DFT results

Crystal; Space group; Method; Result
Hf5Si3; I4/mcm; DFT-r2SCAN; "occupation n_5d per Hf atom 3.2; barycentre of the filled part of the Hf 5d band referenced to the Fermi energy -1.89 eV; occupation n_3p per Si atom 3.0; barycentre of the filled part of the Si 3p band referenced to the Fermi energy -3.11 eV"
Sc4FeRh5; P4/mmm; DFT-r2SCAN; "occupation n_3d per Sc atom 1.8; barycentre of the filled part of the Sc 3d band referenced to the Fermi energy -2.75 eV; occupation n_3d per Fe atom 6.4; barycentre of the filled part of the Fe 3d band referenced to the Fermi energy -4.24 eV; occupation n_4d per Rh atom 8.4; barycentre of the filled part of the Rh 4d band referenced to the Fermi energy -2.98 eV"
C14H12N2O10Zn; P21/c; r²SCAN+rVV10; "occupation n_2p per N atom 3.6; mean energy of the filled nitrogen 2p states measured from the valence band edge -4.50 eV; occupation n_1s per H atom 0.5; mean energy of the filled hydrogen 1s states measured from the valence band edge -6.43 eV; occupation n_3d per Zn atom 10; mean energy of the filled zinc 3d states measured from the valence band edge -3.79 eV"
Pa3LiCs3Se8; R-3m; r²SCAN+rVV10; "occupation n_5p per Cs atom 6.0; mean energy of the filled cesium 5p states measured from the valence band edge -9.76 eV; occupation n_6d per Pa atom 2.4; occupation n_5f per Pa atom 1.8; mean energy of the filled protactinium 5f states measured from the valence band edge -1.05 eV; occupation n_4p per Se atom 4.6"
Ba5BiP2; I4/mcm; r²SCAN+rVV10; "occupation n_5p per Ba atom 6.0; barycentre of the filled part of the Ba 5p band referenced to the Fermi energy -14.40 eV; occupation n_6s per Bi atom 1.8; barycentre of the filled part of the Bi 6s band referenced to the Fermi energy -10.43 eV; occupation n_6p per Bi atom 4.9; barycentre of the filled part of the Bi 6p band referenced to the Fermi energy -1.92 eV"
Ir2MnTa; I4/mmm; DFT-r2SCAN; "occupation n_5d per Ta atom 3.9; barycentre of the filled part of the Ta 5d band referenced to the Fermi energy -3.62 eV; occupation n_3d per Mn atom 5.5; barycentre of the filled part of the Mn 3d band referenced to the Fermi energy -3.23 eV; occupation n_5d per Ir atom 8.0; barycentre of the filled part of the Ir 5d band referenced to the Fermi energy -3.50 eV"
HfGaTlBr6; P-31c; r²SCAN+rVV10; "occupation n_5d per Hf atom 2.5; occupation n_4p per Br atom 5.3; mean energy of the filled bromine 4p states measured from the valence band edge -2.44 eV"
Rh4La2GeP3; P-4m2; DFT-r2SCAN; "occupation n_5d per La atom 2.2; barycentre of the filled part of the La 5d band referenced to the Fermi energy -2.98 eV; occupation n_4f per La atom 0.2; barycentre of the filled part of the La 4f band referenced to the Fermi energy -2.19 eV; occupation n_4d per Rh atom 8.3; barycentre of the filled part of the Rh 4d band referenced to the Fermi energy -3.12 eV"
AgKC2; P4/mmm; DFT-r2SCAN; "occupation n_3p per K atom 6.0; mean energy of the filled potassium 3p states measured from the valence band edge -12.35 eV; occupation n_4d per Ag atom 9.7; mean energy of the filled silver 4d states measured from the valence band edge -2.77 eV; occupation n_2p per C atom 3.3; mean energy of the filled carbon 2p states measured from the valence band edge -2.13 eV"
Bi3AsTe3; P21/m; r²SCAN+rVV10; "occupation n_6s per Bi atom 1.9; mean energy of the filled bismuth 6s states measured from the valence band edge -10.81 eV; occupation n_6p per Bi atom 2.6; mean energy of the filled bismuth 6p states measured from the valence band edge -3.56 eV; occupation n_4s per As atom 1.8; mean energy of the filled arsenic 4s states measured from the valence band edge -10.46 eV"
RuMnBi2O8; Cmmm; r²SCAN+U; "occupation n_6s per Bi atom 1.3; barycentre of the filled part of the Bi 6s band referenced to the Fermi energy -9.68 eV; occupation n_6p per Bi atom 1.1; barycentre of the filled part of the Bi 6p band referenced to the Fermi energy -5.63 eV; occupation n_3d per Mn atom 4.9; barycentre of the filled part of the Mn 3d band referenced to the Fermi energy -3.97 eV"
Mn24Al5; I-43m; DFT-r2SCAN; "occupation n_3d per Mn atom 5.7; barycentre of the filled part of the Mn 3d band referenced to the Fermi energy -2.96 eV; occupation n_3p per Al atom 2.8; barycentre of the filled part of the Al 3p band referenced to the Fermi energy -3.74 eV"